DFT results

(11-20) ordered Mg0.25Zn0.75O surface (P3m1), 8.1 Å film by r2SCAN (remark: doubtful: it includes the strain energy of another functional's geometry) => γ_surf 1.27 J/m2
M'-LuTaO4 (P2/c), (010) surface, 10.8 Å film by PBE (remark: doubtful: it includes the strain energy of another functional's geometry) => γ_surf 0.55 J/m2
HfMoN2 (P-6m2), (11-20) surface, 4.4 Å film by PBE (remark: doubtful: it includes the strain energy of another functional's geometry) => γ_surf 2.33 J/m2
(11-20) Al2CTe surface (R3m), 7.2 Å film by LDA (remark: doubtful: it includes the strain energy of another functional's geometry) => γ_surf 0.73 J/m2
KSbS2 (C2/c), (001) surface, 14.8 Å film by LDA (remark: doubtful: it includes the strain energy of another functional's geometry) => γ_surf 0.24 J/m2
Ba2N (R-3m), (11-20) surface, 7.9 Å film by PBEsol => γ_surf 0.25 J/m2
(001) fcc iridium surface, 7.7 Å film by optB86b-vdW (remark: doubtful: it includes the strain energy of another functional's geometry) => γ_surf 3.34 J/m2
HfTi5N6 (C2/m), (100) surface, 13.5 Å film by MACE-MPA-0 (machine-learned potential) => γ_surf 2.52 J/m2